DFT results

Calculations on PdMn3S6 [R-3, No. 148] with r²SCAN yield a density of electronic states at εF of 0.23 per eV per atom.
Calculations on Al3MnY2 [P6_3/mmc, No. 194] with r²SCAN yield a Bader volume averaged over Y sites of 17.1 Å³, a Bader volume averaged over Mn sites of 20.9 Å³ and a Bader volume averaged over Al sites of 21.9 Å³.